Calculated properties

| Compound | Case | Functional | Remark | Total energy difference with respect to the monoclinic polymorph [meV per formula unit] |
|---|---|---|---|---|
| non-polar orthorhombic (Pbcn) HfO2 with Al on 9.38% of the cation sites and P on 9.38% of the cation sites | stress-free, one quasi-random Hf26Al3P3O64 cell | DFT (r2SCAN) | not checked against measurements | 117.7 |
| yttrium and phosphorus co-doped tetragonal-phase HfO2 (P42/nmc), at 9.38% and 9.38% of cation sites, respectively | cell and ions relaxed to zero stress, single Hf26Y3P3O64 SQS cell | DFT (r2SCAN) | the same calculation in r2SCAN+rVV10 missed its lab check; the tetragonal cell is distorted, and is tetragonal only on average | -48.6 |